LiSr3TaO6 (R-3c), neutral Ta-on-Li antisite, 44-atom cell, from the pure elements | MACE-MPA-0 (machine-learned potential) | defect formation energy: 4.13 eV
ZnCr2C (R-3m), (11-20) slab, 7.0 Å film | PBEsol+DMFT | maximum long-time d-shell magnetic moment in the paramagnetic phase: 3.338 μ_B | largest instantaneous d-shell magnetic moment: 3.603 μ_B
Mn5Si3-type Y5Si3, strontium at the yttrium position (15-fold site), 1 in 20 | r2SCAN+SOC | average DOS within approximately ±0.4 eV of the Fermi level: 0.570 states/eV per atom
IrTi2Ge2 (C2/m), antimony at the germanium position (4-fold site), 1 in 12 | optB88-vdW | average DOS within approximately ±0.4 eV of the Fermi level: 0.658 states/eV per atom